Computed values

| compound | case | theory | remark | stable defect charge from VBM to CBM of amorphous InGaZnO4 [e] |
|---|---|---|---|---|
| Sn_Ga with added H near the a-SiO2/a-InGaZnO4 interface | 0.2 Å into the amorphous InGaZnO4 from interface 1 | HISS | one site in one model; shallow levels aren't counted | 2 |
| Al on Ga's site with added H near the interface of amorphous Al2O3 on amorphous InGaZnO4 | 0.4 Å into the amorphous InGaZnO4 from interface 1 | r2SCAN meta-GGA | one site in one model; shallow levels aren't counted | 1 |